Simulation summary

r2SCAN predicts that Zn segregated at the Σ9 (221)[11̄0] symmetric tilt grain boundary in fcc Cu (solute concentration at the boundary of 1 atom/0.77 nm²) (remark: only its sign was checked against measurements) has a change in ideal work of separation per segregant atom, Rice-Wang thermodynamic model, segregant at its most favourable site on either fracture surface (negative if embrittling) of -0.23 eV and a change in work of separation per area, solute in the most favourable surface site on either side of the fracture of -0.05 J m-2. PBEsol predicts that Cl impurity at the (112̄2) symmetric tilt boundary with [11̄00] tilt axis in hexagonal close-packed Ru (solute concentration at the boundary of 1 atom/0.95 nm²) (remark: only its sign in r2SCAN was checked against measurements) has a change in ideal work of separation per segregant atom, Rice-Wang thermodynamic model, segregant at its most favourable site on either fracture surface (negative if embrittling) of -5.48 eV. r2SCAN gives Zn at the Σ13 (431)[-111] symmetric tilt grain boundary in bcc Mo (one solute atom per 1.01 nm²) (remark: only its sign was checked against measurements) a change in ideal work of separation per segregant atom, Rice-Wang thermodynamic model, segregant at its most favourable site on either fracture surface (negative if embrittling) of -0.97 eV and a change in work of separation per area, solute in the most favourable surface site on either side of the fracture of -0.15 J m-2. PBEsol gives Mn substituting for Al at the Σ5 (310)[001] symmetric tilt grain boundary in RuAl with the CsCl structure (solute concentration at the boundary of 1 atom/0.84 nm²) (remark: not checked against measurements; the host has moments that may be an artifact) a ΔW_sep per solute atom (Rice-Wang), as-cleaved solute site, negative for embrittlement of 0.42 eV.